CaBi2Te4 (R-3m) was studied in hybrid DFT (HSE06), where its calculated min. direct gap equals 0.95 eV.

Mo2SrO4 (Cmcm) was studied in r2SCAN+U, where its maximum atomic magnetic moment μ_max equals 1.65 μB, its μ_0M equals 0.00 T and its energy of the lowest non-ferromagnetic order relative to the ferromagnetic state equals -134 meV per magnetic atom.

Within DFT (PBE), ScNbCo2Sb2 (P-4m2) is found to have a cell volume per atom of 18.1 Å3/atom.

Within r2SCANh, OsRbCl6 (R-3) is found to have a formation energy per atom of -1.10 eV/atom.

Within spin-polarised G₀W₀@r2SCAN (with PBE+U's spin-orbit coupling added), CaCoTc2O6 (R3) (start: r²SCAN) is found to have a spin–orbit-corrected G₀W₀(r²SCAN) bandgap of 1.73 eV, a conduction band edge spin splitting (r2SCAN+G0W0 with SOC) of 0.30 eV and an E(lowest empty d) − E_CBM (G₀W₀/r²SCAN + SOC) of 0.00 eV.

Hg2BF4 (P-3m1) was studied in DFT (r2SCAN), where its formation energy per atom equals -2.17 eV/atom.

Ta2BaCsS6 (Cm) was studied in DFT (r2SCAN), where its net magnetization equals 0.00 μB per atom.

InKO2 (R-3m) was studied in DFT (PBE), where its formation energy per atom equals -1.55 eV/atom.

Ta2SrBa3O9 (P-3m1) was studied in DFT (r2SCAN), where its formation energy per atom equals -3.27 eV/atom.

GeTa3Se6 (P63/mcm) was studied in DFT (r2SCAN), where its cell volume per atom equals 22.3 Å3/atom.

K3Mn2P2F (P4/nmm) (transition: Néel) was studied in r2SCAN linear response, mean field, where its mean-field T_N from linear-response exchange constants equals 1266 K.

Bi2InNaK2 (Ibam) was studied in hybrid DFT (HSE06), where its calculated min. direct gap equals 0.64 eV.